Calculated properties

Calculations on CaSn3Se2S2 (P4/mmm, no. 123) (-2% biaxial strain in the (001) plane) with PET-OMAD-S (machine-learned potential) yield an energy relative to the unstrained cell of 9.523 meV/atom and a mean in-plane stress, positive in tension of -3.283 GPa. With GFN1-xTB (tight binding), we obtain for Bi2Te3 (R-3m, no. 166) (-2% biaxial strain in the (0001) plane) an energy relative to the unstrained cell of 3.275 meV/atom and a mean in-plane stress, positive in tension of -0.875 GPa. Calculations on AlBN2 (P3m1, no. 156) (-0.8% biaxial strain in the (0001) plane) with SevenNet-l3i5 (machine-learned potential) yield an energy relative to the unstrained cell of 1.737 meV/atom and a mean in-plane stress, positive in tension of -4.254 GPa. With PBE, we obtain for SrPbTi2O6 (P4/mmm, no. 123) (-0.5% biaxial strain in the (001) plane) an energy relative to the unstrained cell of 0.769 meV/atom and a mean in-plane stress, positive in tension of -1.684 GPa. With GFN1-xTB (tight binding), we obtain for Ga2Al3NP4 (Cm) (-0.5% biaxial strain in the (100) plane) an energy relative to the unstrained cell of 0.449 meV/atom and a mean in-plane stress, positive in tension of -0.736 GPa. With revTPSS, we obtain for InGa3AlSb5 (R3m, no. 160) (-1% biaxial strain in the (0001) plane) an energy relative to the unstrained cell of 2.092 meV/atom and a mean in-plane stress, positive in tension of -1.070 GPa. Calculations on GaAl6As6Sb (R3m, no. 160) (-1% biaxial strain in the (0001) plane) with GFN1-xTB (tight binding) yield an energy relative to the unstrained cell of 1.792 meV/atom and a mean in-plane stress, positive in tension of -1.296 GPa. Calculations on CsCl-type RuAl (+3% biaxial strain in the (001) plane, other dimensions held) with CHGNet 0.3.0 (machine-learned potential) yield an energy relative to the unstrained cell of 29.50 meV/atom and a mean in-plane stress, positive in tension of 10.90 GPa. With PBEsol, we obtain for K2S3 (Cmc2_1, no. 36) (-1.5% biaxial strain in the (001) plane) an energy relative to the unstrained cell of 1.532 meV/atom and a mean in-plane stress, positive in tension of -0.632 GPa. Calculations on γ-GaSe (R3m) (-2% biaxial strain in the (0001) plane) with PBE+D3(BJ) yield an energy relative to the unstrained cell of 7.569 meV/atom and a mean in-plane stress, positive in tension of -2.409 GPa. With PBE, we obtain for Sc5N4P (R-3m, no. 166) (+3% biaxial strain in the (11-20) plane) (remark: doubtful) an energy relative to the unstrained cell of 21.69 meV/atom. With PBE, we obtain for PtPd3CuAl3 (P4mm, no. 99) (-1.2% biaxial strain in the (100) plane) (remark: doubtful) an energy relative to the unstrained cell of 0.051 meV/atom. Calculations on gamma-TiAl (P4/mmm, no. 123) (-2.4% biaxial strain in the (100) plane) with MACE-MPA-0 (machine-learned potential) yield an energy relative to the unstrained cell of 15.19 meV/atom and a mean in-plane stress, positive in tension of -6.391 GPa. Calculations on a sheet of MoTe2 (+1% biaxial strain in its plane) with Stillinger-Weber (force field) yield an energy relative to the unstrained cell of 2.409 meV/atom and a mean in-plane stress, positive in tension of 1.022 N/m. Calculations on Si2GeO6 (C222) (+3% biaxial strain in the (100) plane) with PBE yield an energy relative to the unstrained cell of 13.26 meV/atom and a mean in-plane stress, positive in tension of 4.765 GPa. Calculations on MnFeCo2 (Imm2, no. 44) (+2.4% biaxial strain in the (001) plane, other dimensions held) with PBEsol (remark: doubtful) yield an energy relative to the unstrained cell of 16.17 meV/atom.